- ZrNb$_{2}$C$_{2}$ (R$\bar{3}$m): DFT (r2SCAN) ΔH$_{f}$ -0.74 eV/atom
- Ti$_{5}$Ge$_{4}$ (Pnma): DFT (r2SCAN) calculated band gap E$_{g}$ 0.00 eV
- CsKGa$_{2}$O(BO$_{3}$)$_{2}$ (C222$_{1}$): DFT (r2SCAN) average volume per atom 17.8 Å³/atom
- wurtzite beryllium telluride: r2SCANh average volume per atom 22.6 Å³/atom
- thorium brannerite (ThTi$_{2}$O$_{6}$), (20$\bar{1}$) facet: DFT (r2SCAN) surface energy 0.85 J m⁻²
- Mg$_{12}$As$_{3}$N$_{5}$ (Ia$\bar{3}$d): r2SCAN+rVV10 modulus of rigidity (G) 53 GPa, Young modulus 130 GPa
- AcTaO$_{4}$ (Pnma): hybrid DFT (HSE06) total magnetic moment per atom 0.00 μB per atom
- TlCuZn12S14 (R3): r2SCANh ΔH$_{f}$ -0.91 eV/atom
- CuInMo2O8 (P-1): hybrid DFT (HSE06) calculated smallest direct gap 3.15 eV, calculated band gap with SOC 2.97 eV
- Na2Cd (P63/mmc), (0001) surface: r2SCAN+rVV10 vacuum work function 3.15 eV
- BaHf$_{2}$N$_{3}$ (P6$_{3}$/mmc): DFT (r2SCAN) total magnetic moment per atom 0.00 μB per atom
- Pd$_{2}$InSe (Fm$\bar{3}$m): DFT (r2SCAN) average volume per atom 17.5 Å³/atom